Task: estimate the r2SCAN+rVV10//rev-vdW-DF2 result for the SiF2CH3* fragmentation step giving CH3* + SiF2* on an Mo(110) slab (remark: not checked against measurements).
Answer: reaction energy at infinite separation of the adsorbed species -0.14 eV

Q: What does optB88-vdW//rev-vdW-DF2 give for the reaction Ru(CH2CHCHCH2)(PhEt)* + O* → Ru(cyclo[C(CHCH3)CHCHCHCHCH])(CH2CHCHCH2)* + OH* on Ru(0001) (PhEt: ethylbenzene) (remark: this method puts whole depositions too far uphill)?
A: The reaction energy at infinite separation of the adsorbed species is -0.37 eV.